Calculated properties

Task: estimate the HSE06 with spin–orbit coupling result for MgZn2P2 [P-3m1, no. 164].
Answer: ni(600 K) 5.4e+14 cm^-3 and ni(900 K) 5.6e+16 cm^-3

Q: What does r2SCAN with spin–orbit coupling give for BaCu2S2 [Pnma]?
A: The ni(900 K) is 4.5e+16 cm^-3.

Q: What does r2SCAN with spin–orbit coupling give for K2SnAs2S6 [P-3, no. 147]?
A: The ni(900 K) is 3.2e+16 cm^-3.

Task: estimate the r2SCAN with spin–orbit coupling result for Mo2Te3Se [P3m1, no. 156] (remark: The undoped crystal's own electrons and holes change the coefficient by 10 μV/K or more up to 10¹⁸ per cm³ at 600 K and up to 10¹⁹ at 900 K, and the second set's often at heavier doping and lower temperature too. Those values, of which some even have their sign reversed, hang on the gap, and on giving electrons and holes the same relaxation time. r2SCAN usually makes a gap too narrow. HSE06 gives these bands a gap of 0.94 eV).
Answer: ni(300 K) 2e+14 cm^-3, ni(600 K) 3.1e+17 cm^-3 and ni(900 K) 5.1e+18 cm^-3

Task: estimate the HSE06 with spin–orbit coupling result for Pt9Cu3B5 [P-62m, no. 189].
Answer: ni(300 K) 3.9e+21 cm^-3, ni(600 K) 3.9e+21 cm^-3 and ni(900 K) 4e+21 cm^-3

Q: What does HSE06 with spin–orbit coupling give for rock-salt AgF [Fm-3m]?
A: The ni(900 K) is 1e+17 cm^-3.

Q: What does HSE06 with spin–orbit coupling give for ThReB4 [Cmmm]?
A: The ni(300 K) is 1.6e+21 cm^-3, the ni(600 K) is 1.6e+21 cm^-3 and the ni(900 K) is 1.7e+21 cm^-3.

Task: estimate the HSE06 with spin–orbit coupling result for Cu2ZnGeTe2S2 [C2].
Answer: ni(600 K) 4.2e+15 cm^-3 and ni(900 K) 2.1e+17 cm^-3

Q: What does HSE06 with spin–orbit coupling give for VRuAs [F-43m]?
A: The ni(600 K) is 8.7e+15 cm^-3 and the ni(900 K) is 5.9e+17 cm^-3.

Task: estimate the HSE06 with spin–orbit coupling result for GeP2S6 [R3, no. 146].
Answer: ni(900 K) 6.1e+15 cm^-3

Task: estimate the r2SCAN with spin–orbit coupling result for PbTe [P63/mmc, no. 194] (remark: The undoped crystal's own electrons and holes change the coefficient by 10 μV/K or more up to 10²⁰ per cm³ at 300 K, up to 10²¹ at 600 K and up to 10²¹ at 900 K, and the second set's often at heavier doping and lower temperature too. Those values hang on the overlap, and on giving electrons and holes the same relaxation time. r2SCAN can close a real gap. HSE06 gives these bands no gap).
Answer: ni(300 K) 3.1e+19 cm^-3, ni(600 K) 6.1e+19 cm^-3 and ni(900 K) 1.1e+20 cm^-3

Task: estimate the HSE06 with spin–orbit coupling result for Ag2HgSiTe3Se [Cm, no. 8].
Answer: ni(600 K) 4.6e+15 cm^-3 and ni(900 K) 1.7e+17 cm^-3

Task: estimate the HSE06 with spin–orbit coupling result for RuGa3 [P42/mnm, no. 136].
Answer: ni(600 K) 3.8e+16 cm^-3 and ni(900 K) 1.2e+18 cm^-3

Q: What does HSE06 with spin–orbit coupling give for TiCoBi [F-43m, no. 216]?
A: The ni(600 K) is 7e+15 cm^-3 and the ni(900 K) is 4.7e+17 cm^-3.

Q: What does r2SCAN with spin–orbit coupling give for Sr3Al2MoO9 [P-3m1]?
A: The ni(900 K) is 2.2e+16 cm^-3.

Task: estimate the HSE06 with spin–orbit coupling result for Ag2CuAsO4 [P1, no. 1].
Answer: ni(600 K) 5.1e+15 cm^-3 and ni(900 K) 3e+17 cm^-3

Q: What does r2SCAN with spin–orbit coupling give for Ba2GaSnAs [P21/m] (remark: The undoped crystal's own electrons and holes change the coefficient by 10 μV/K or more up to 10¹⁹ per cm³ at 300 K, up to 10²⁰ at 600 K and up to 10²⁰ at 900 K, and the second set's often at heavier doping and lower temperature too. Those values hang on the gap, and on giving electrons and holes the same relaxation time. r2SCAN usually makes a gap too narrow. HSE06 gives these bands a gap of 0.22 eV)?
A: The ni(300 K) is 8.1e+18 cm^-3, the ni(600 K) is 3.3e+19 cm^-3 and the ni(900 K) is 7.6e+19 cm^-3.

Task: estimate the HSE06 with spin–orbit coupling result for CaBiO3 [R3, no. 146].
Answer: ni(900 K) 1.2e+16 cm^-3

Task: estimate the r2SCAN with spin–orbit coupling result for LiIrSn4 [I4/mcm] (remark: The undoped crystal's own electrons and holes change the coefficient by 10 μV/K or more up to 10²¹ per cm³ at 300 K, up to 10²¹ at 600 K and up to 10²¹ at 900 K, and the second set's often at heavier doping and lower temperature too. Those values, of which some even have their sign reversed, hang on the overlap, and on giving electrons and holes the same relaxation time. HSE06 gives these bands no gap).
Answer: ni(300 K) 3.9e+20 cm^-3, ni(600 K) 4.9e+20 cm^-3 and ni(900 K) 6.2e+20 cm^-3

Q: What does HSE06 with spin–orbit coupling give for Tl2HgSiSe4 [I-42m, no. 121]?
A: The ni(600 K) is 1.2e+15 cm^-3 and the ni(900 K) is 7.8e+16 cm^-3.

Q: What does r2SCAN with spin–orbit coupling give for Cd3Se2S [Cc, no. 9]?
A: The ni(600 K) is 3.1e+14 cm^-3 and the ni(900 K) is 2.5e+16 cm^-3.

Task: estimate the HSE06 with spin–orbit coupling result for Ba8As5F [I-4, no. 82].
Answer: ni(900 K) 1.6e+16 cm^-3

Task: estimate the r2SCAN with spin–orbit coupling result for sphalerite ZnSe.
Answer: ni(900 K) 4.4e+14 cm^-3

Task: estimate the r2SCAN with spin–orbit coupling result for GaAlTe3 [Cc, no. 9] (remark: The undoped crystal's own electrons and holes change the coefficient by 10 μV/K or more up to 10¹⁸ per cm³ at 900 K, and the second set's often at heavier doping and lower temperature too. Those values hang on the gap, and on giving electrons and holes the same relaxation time. r2SCAN usually makes a gap too narrow. HSE06 gives these bands a gap of 1.23 eV).
Answer: ni(600 K) 7.7e+15 cm^-3 and ni(900 K) 2.9e+17 cm^-3

Q: What does r2SCAN with spin–orbit coupling give for MgNb4O10 [P1] (remark: The undoped crystal's own electrons and holes change the coefficient by 10 μV/K or more up to 10¹⁹ per cm³ at 600 K and up to 10²⁰ at 900 K, and the second set's often at heavier doping and lower temperature too. Those values, of which some even have their sign reversed, hang on the gap, and on giving electrons and holes the same relaxation time. r2SCAN usually makes a gap too narrow. HSE06 gives these bands a gap of 1.26 eV)?
A: The ni(300 K) is 3.7e+15 cm^-3, the ni(600 K) is 2.4e+18 cm^-3 and the ni(900 K) is 2.7e+19 cm^-3.

Task: estimate the r2SCAN with spin–orbit coupling result for SrCaMgAs2 [Cmc21, no. 36].
Answer: ni(600 K) 1.4e+14 cm^-3 and ni(900 K) 1.8e+16 cm^-3

Q: What does HSE06 with spin–orbit coupling give for BaSr2Sb2 [P-3m1, no. 164]?
A: The ni(900 K) is 1e+16 cm^-3.

Q: What does r2SCAN with spin–orbit coupling give for Ga4SnSb2Te [I-42m] (remark: The undoped crystal's own electrons and holes change the coefficient by 10 μV/K or more up to 10¹⁸ per cm³ at 600 K and up to 10¹⁹ at 900 K, and the second set's often at heavier doping and lower temperature too. Those values, of which some even have their sign reversed, hang on the gap, and on giving electrons and holes the same relaxation time. r2SCAN usually makes a gap too narrow. HSE06 gives these bands a gap of 0.63 eV)?
A: The ni(300 K) is 5.4e+15 cm^-3, the ni(600 K) is 3.4e+17 cm^-3 and the ni(900 K) is 2.7e+18 cm^-3.

Task: estimate the r2SCAN with spin–orbit coupling result for AgGaOS [P21/c, no. 14] (remark: The undoped crystal's own electrons and holes change the coefficient by 10 μV/K or more up to 10¹⁸ per cm³ at 900 K, and the second set's often at heavier doping and lower temperature too. Those values hang on the gap, and on giving electrons and holes the same relaxation time. r2SCAN usually makes a gap too narrow. HSE06 gives these bands a gap of 1.91 eV).
Answer: ni(900 K) 6.7e+16 cm^-3

Q: What does HSE06 with spin–orbit coupling give for K2PdP2 [Cmcm]?
A: The ni(900 K) is 1.2e+16 cm^-3.

Task: estimate the r2SCAN with spin–orbit coupling result for tetragonal AgGaS2.
Answer: ni(900 K) 3.5e+15 cm^-3

Task: estimate the r2SCAN with spin–orbit coupling result for KPd2O3 [R-3m, no. 166] (remark: The undoped crystal's own electrons and holes change the coefficient by 10 μV/K or more up to 10¹⁹ per cm³ at 600 K and up to 10²⁰ at 900 K, and the second set's often at heavier doping and lower temperature too. Those values hang on the gap, and on giving electrons and holes the same relaxation time. r2SCAN usually makes a gap too narrow. HSE06 gives these bands a gap of 1.71 eV).
Answer: ni(300 K) 1.2e+16 cm^-3, ni(600 K) 5.3e+18 cm^-3 and ni(900 K) 5.1e+19 cm^-3